Computed values

## ZrTi3Si2Ge2 in Pm, +0.8% biaxial strain in the (010) plane
MACE-MPA-0 (machine-learned potential) results
energy relative to the unstrained cell: 1.709 meV/atom
mean in-plane stress, positive in tension: 2.091 GPa

## MoSeTe in #187, [11-20], [0001] shear strain component = +4.5%
optB88-vdW results
energy relative to the unstrained cell: 1.839 meV/atom
shear stress: 0.506 GPa

## CrNaTeS4 in #10, -4.5% [010] uniaxial strain, lateral dimensions fixed
SevenNet-0 (machine-learned potential) results
energy relative to the unstrained cell: 8.700 meV/atom
uniaxial stress, positive in tension: -2.675 GPa

## Mo3WS6Se2 in #25, [100], [001] shear strain component = +3.6%
PET-MAD-S 1.6+D3(BJ) (machine-learned potential) results
energy relative to the unstrained cell: 6.108 meV/atom
shear stress: 2.994 GPa

## V3Bi3N8 in #6, uniaxial [100] strain of -2.4%
PBE results
energy relative to the unstrained cell: 1.681 meV/atom
uniaxial stress, positive in tension: -1.114 GPa

## SnSi4C5 in R3m, +1.5% biaxial strain in the (0001) plane
PBE results
energy relative to the unstrained cell: 7.496 meV/atom
mean in-plane stress, positive in tension: 6.806 GPa

## ordered Mg0.5Zn0.5O in #123, uniaxial [100] strain of -1%
PBE results
energy relative to the unstrained cell: 0.742 meV/atom
uniaxial stress, positive in tension: -2.378 GPa

## Mg3SnSi2N6 in P31m, +2% biaxial strain in the (11-20) plane, other dimensions held
PET-OMAD-S (machine-learned potential) results
energy relative to the unstrained cell: 9.484 meV/atom
mean in-plane stress, positive in tension: 6.183 GPa

## Mg4Zn3O7 in R3m, +0.5% biaxial strain in the (0001) plane
rigid-ion Morse (force field) results
energy relative to the unstrained cell: 0.527 meV/atom
mean in-plane stress, positive in tension: 1.791 GPa

## GeSi3O8 in P3, -1% biaxial strain in the (0001) plane
rigid-ion Morse (force field) results
energy relative to the unstrained cell: 1.509 meV/atom
mean in-plane stress, positive in tension: -1.365 GPa

## matlockite (PbFCl) in P4/nmm, +3% biaxial strain in the (001) plane, other dimensions held
SevenNet-l3i5 (machine-learned potential) results
energy relative to the unstrained cell: 11.23 meV/atom
mean in-plane stress, positive in tension: 2.698 GPa

## CrMoS4 in #187, (0001)-plane biaxial strain: +1.2%
SevenNet-0+D3(BJ) (machine-learned potential) results
energy relative to the unstrained cell: 3.272 meV/atom
mean in-plane stress, positive in tension: 2.584 GPa

## ordered Hg0.5Zn0.5S in #8, (010)-plane biaxial strain: -0.75%
SevenNet-l3i5 (machine-learned potential) results
energy relative to the unstrained cell: 0.698 meV/atom
mean in-plane stress, positive in tension: -0.632 GPa

## Sn2HfGeO8 in #47, (100)-plane biaxial strain: -0.8%
PBEsol results
energy relative to the unstrained cell: 1.544 meV/atom
mean in-plane stress, positive in tension: -2.684 GPa

## ZnCd2S2Se in #44, (010)-plane biaxial strain: -0.8%
PBEsol results
energy relative to the unstrained cell: 1.050 meV/atom
mean in-plane stress, positive in tension: -0.789 GPa

## ordered Ga0.25Al0.75As in #38, (100)-plane biaxial strain: -1.2%
GFN1-xTB (tight binding) results
energy relative to the unstrained cell: 2.354 meV/atom
mean in-plane stress, positive in tension: -1.408 GPa